Computed values

r2SCAN meta-GGA gives K$_2$Zn$_2$AlAs$_3$ (Pm) a highest zone-centre vibrational wavenumber excluding the longitudinal-optical (LO) shift of 357 cm^-1.
r2SCAN+rVV10 predicts that ScCl3 (R-3) has a highest zone-centre vibrational wavenumber excluding the longitudinal-optical (LO) shift of 358 cm^-1, a Raman shift of the strongest line from 120 to 400 cm⁻¹ of 277 cm^-1, a scattering efficiency S of the strongest band at Raman shifts from 120 to 400 cm⁻¹ of 201.4 10⁻⁹ per cm and steradian, a total Raman dS/dΩ (non-LO modes, 120–400 cm⁻¹) of 410.2 10⁻⁹ per cm and steradian and a peak area of the strongest Raman mode in the 120–400 cm⁻¹ region normalized to the area of the entire spectrum of 45 %.